First-principles data

formula & symmetry & theory & result \\
\hline
La$_{2}$SiO$_{4}$I$_{2}$ & P-1 & r2SCAN+rVV10 & G 13.3 GPa; Young's modulus of elasticity 34.8 GPa; Poisson's ratio (μ) 0.30; density 5.17 g/cm^3; B 22.9 GPa; elastic anisotropy index Aᵁ 3.0 \\
La2Y3S4 & C2/m & r2SCAN meta-GGA & spectral reflectance R(λ) at 450 nm 35 %; spectral reflectance R(λ) at 550 nm 46 %; spectral reflectance R(λ) at 633 nm 62 %; spectral reflectance R(λ) at 650 nm 64 % \\